DFT results

Formula	Case	Theory	Remark	C–O stretching force constant for the nearest O among the neighbors of C and of its initial site [eV/Å²]	C–O bond-stretching force constant k (2nd closest O among the neighbours of C and of its original site) [eV/Å²]	C–In stretching force constant for the nearest In among the neighbors of C and of its initial site [eV/Å²]	C–In bond-stretching force constant k (2nd closest In among the neighbours of C and of its original site) [eV/Å²]	C–In stretching force constant for the 3rd nearest In among the neighbors of C and of its initial site [eV/Å²]	Radial force constant for the 4th shortest C–In contact (counting In atoms neighbouring C or its unrelaxed site) [eV/Å²]
bixbyite indium oxide	carbon incorporated on the oxygen sublattice (C_{O}), charge state +4, C relaxed off-center, resembling an interstitial–vacancy pair	DFT (PBEsol)	rough, as an atom is too loosely held to be harmonic	41.4	35.2	7.9	4.7	3.1	-0.1